DFT results

According to HSE06, orthorhombic RbMgAlF₆ (space group Imma, No. 74) has a calculated direct band gap of 9.18 eV.